corundum-type Mg₄Nb₂O₉ was studied in DFT (r2SCAN), where its net moment equals 0.00 μB per atom.